First-principles data

gaseous SbH3⁻, doublet, anion of: antimony trihydride
functional: ωB97X-D3(BJ)
remark: the ion is at best metastable
zero-point energy: 0.387 eV

gaseous FeCl(CO)2, name: dicarbonylchloroiron
functional: ωB97X-D3(BJ)
remark: a ground state's spin is unsure
zero-point energy: 0.429 eV
min. harmonic vib. freq.: 53 cm^-1
harmonic wavenumber of the highest-frequency mode: 2216 cm^-1

gaseous ZrCl4(thf)⁺, doublet, cation of: tetrachloro(tetrahydrofuran)zirconium
functional: ωB97X-D3(BJ)
zero-point energy: 3.403 eV

gaseous PhCOOH⁻, doublet, anion of: benzoic acid
functional: ωB97X-D3(BJ)
zero-point energy: 3.063 eV

gaseous AlCl2(PH3)⁺, singlet, cation of: dichloro(phosphine)aluminium
functional: ωB97X-D3(BJ)
zero-point energy: 0.854 eV
min. harmonic vib. freq.: 36 cm^-1
harmonic wavenumber of the highest-frequency mode: 2565 cm^-1

gaseous W(CO)5(NH3)⁻, doublet, anion of: amminepentacarbonyltungsten
functional: ωB97X-D3(BJ)
zero-point energy: 2.087 eV

gaseous CoCl2(OMe2), name: dichloro(dimethyl ether)cobalt
functional: ωB97X-D3(BJ)
zero-point energy: 2.307 eV

gaseous tBuCHO, name: 2,2-dimethylpropanal
functional: ωB97X-D3(BJ)
zero-point energy: 3.851 eV